{"compound": "zirconium nickel silicide ZrNiSi", "space_group": "#62", "system": "r2SCAN structure, axes b < a < c", "method": "PBEsol", "specific Sharvin conductance, (111) plane [×10¹⁵ S/m²]": 0.0976}
{"compound": "A15 Nb3Te", "system": "r2SCAN structure", "method": "PBEsol", "specific Sharvin conductance, (001) plane [×10¹⁵ S/m²]": 0.635, "specific Sharvin conductance, (110) plane [×10¹⁵ S/m²]": 0.585, "specific Sharvin conductance, (111) plane [×10¹⁵ S/m²]": 0.585}
{"compound": "epsilon-Cu3Sn", "space_group": "#59", "system": "with the a axis shorter than b", "method": "r2SCAN + spin-orbit coupling", "remark": "not checked against measurements", "specific Sharvin conductance, (001) plane [×10¹⁵ S/m²]": 0.729, "specific Sharvin conductance, (100) plane [×10¹⁵ S/m²]": 0.741, "specific Sharvin conductance, (010) plane [×10¹⁵ S/m²]": 0.791, "specific Sharvin conductance, (110) plane [×10¹⁵ S/m²]": 0.790, "specific Sharvin conductance, (101) plane [×10¹⁵ S/m²]": 0.778, "specific Sharvin conductance, (011) plane [×10¹⁵ S/m²]": 0.752}
{"compound": "NiAs-type NiBi", "space_group": "#194", "method": "r2SCAN", "remark": "not checked against measurements", "specific Sharvin conductance, (0001) plane [×10¹⁵ S/m²]": 0.793, "specific Sharvin conductance, (10-10) plane [×10¹⁵ S/m²]": 0.860, "specific Sharvin conductance, (11-20) plane [×10¹⁵ S/m²]": 0.882, "specific Sharvin conductance, (10-11) plane [×10¹⁵ S/m²]": 0.829, "ballistic conductance per area, mean over all planes [×10¹⁵ S/m²]": 0.829}
{"compound": "Ti2Ni-type Hf2Rh", "system": "r2SCAN structure", "method": "LAK", "specific Sharvin conductance, (001) plane [×10¹⁵ S/m²]": 0.316, "specific Sharvin conductance, (110) plane [×10¹⁵ S/m²]": 0.339, "specific Sharvin conductance, (111) plane [×10¹⁵ S/m²]": 0.346}
{"compound": "Br5 C2 La4", "space_group": "#71", "system": "r2SCAN structure, axes a < b < c", "method": "r2SCAN", "remark": "without dispersion, so weakly bound layers or chains may lie too far apart", "specific Sharvin conductance, (111) plane [×10¹⁵ S/m²]": 0.172}
{"compound": "B2 ScPt", "space_group": "#221", "system": "r2SCAN structure", "method": "r2SCAN + spin-orbit coupling", "remark": "the lattice has imaginary phonons at 295 K in one or more functionals", "specific Sharvin conductance, (001) plane [×10¹⁵ S/m²]": 0.772, "specific Sharvin conductance, (110) plane [×10¹⁵ S/m²]": 0.907, "specific Sharvin conductance, (111) plane [×10¹⁵ S/m²]": 0.996}
{"compound": "niobium iridium silicide NbIrSi", "space_group": "#62", "system": "r2SCAN structure, axes b < a < c", "method": "r2SCAN", "specific Sharvin conductance, (111) plane [×10¹⁵ S/m²]": 0.171}
{"compound": "A15 Nb3Ga", "space_group": "#223", "system": "r2SCAN structure", "method": "r2SCAN", "remark": "the lattice has imaginary phonons at 295 K in one or more functionals", "specific Sharvin conductance, (001) plane [×10¹⁵ S/m²]": 0.941, "specific Sharvin conductance, (110) plane [×10¹⁵ S/m²]": 1.00, "specific Sharvin conductance, (111) plane [×10¹⁵ S/m²]": 1.03}
{"compound": "YZn5 intermetallic", "space_group": "#191", "system": "r2SCAN structure", "method": "r2SCAN + spin-orbit coupling", "specific Sharvin conductance, (0001) plane [×10¹⁵ S/m²]": 0.506, "specific Sharvin conductance, (10-10) plane [×10¹⁵ S/m²]": 0.495, "specific Sharvin conductance, (11-20) plane [×10¹⁵ S/m²]": 0.515, "specific Sharvin conductance, (10-11) plane [×10¹⁵ S/m²]": 0.560}
{"compound": "YMgZn intermetallic", "space_group": "#189", "system": "r2SCAN structure", "method": "r2SCAN", "specific Sharvin conductance, (0001) plane [×10¹⁵ S/m²]": 0.623, "specific Sharvin conductance, (10-10) plane [×10¹⁵ S/m²]": 0.316, "specific Sharvin conductance, (11-20) plane [×10¹⁵ S/m²]": 0.318, "specific Sharvin conductance, (10-11) plane [×10¹⁵ S/m²]": 0.580}
{"compound": "Na2AuSn3 intermetallic", "space_group": "#194", "system": "r2SCAN structure", "method": "r2SCAN + spin-orbit coupling", "specific Sharvin conductance, (0001) plane [×10¹⁵ S/m²]": 0.0888, "specific Sharvin conductance, (10-10) plane [×10¹⁵ S/m²]": 0.0880, "specific Sharvin conductance, (11-20) plane [×10¹⁵ S/m²]": 0.0919, "specific Sharvin conductance, (10-11) plane [×10¹⁵ S/m²]": 0.0864}
{"compound": "V3B2", "space_group": "P4/mbm", "system": "r2SCAN structure", "method": "HSE06", "specific Sharvin conductance, (001) plane [×10¹⁵ S/m²]": 0.654, "specific Sharvin conductance, (100) plane [×10¹⁵ S/m²]": 0.437, "specific Sharvin conductance, (110) plane [×10¹⁵ S/m²]": 0.426, "specific Sharvin conductance, (101) plane [×10¹⁵ S/m²]": 0.592, "specific Sharvin conductance, (111) plane [×10¹⁵ S/m²]": 0.550}
{"compound": "VRh3 intermetallic", "space_group": "#221", "method": "r2SCAN + spin-orbit coupling", "remark": "not checked against measurements", "specific Sharvin conductance, (001) plane [×10¹⁵ S/m²]": 0.835, "specific Sharvin conductance, (110) plane [×10¹⁵ S/m²]": 0.778, "specific Sharvin conductance, (111) plane [×10¹⁵ S/m²]": 0.795, "ballistic conductance per area, mean over all planes [×10¹⁵ S/m²]": 0.801}
{"compound": "S-phase Al2CuMg", "system": "r2SCAN structure, axes a < c < b", "method": "r2SCAN", "specific Sharvin conductance, (001) plane [×10¹⁵ S/m²]": 0.672, "specific Sharvin conductance, (100) plane [×10¹⁵ S/m²]": 0.620, "specific Sharvin conductance, (010) plane [×10¹⁵ S/m²]": 0.489, "specific Sharvin conductance, (110) plane [×10¹⁵ S/m²]": 0.616, "specific Sharvin conductance, (101) plane [×10¹⁵ S/m²]": 0.669, "specific Sharvin conductance, (011) plane [×10¹⁵ S/m²]": 0.643}
{"compound": "HfPtGa intermetallic", "space_group": "#190", "system": "r2SCAN structure", "method": "HSE06", "specific Sharvin conductance, (0001) plane [×10¹⁵ S/m²]": 0.244, "specific Sharvin conductance, (10-10) plane [×10¹⁵ S/m²]": 0.102, "specific Sharvin conductance, (11-20) plane [×10¹⁵ S/m²]": 0.106, "specific Sharvin conductance, (10-11) plane [×10¹⁵ S/m²]": 0.181}